{"formula": "Ta6TeS3", "sg": "Amm2", "xc": "r2SCAN+D3(BJ)", "mean nearest-neighbour (NN) distance of sulfur for a coordination number of 5 [Å]": 2.565}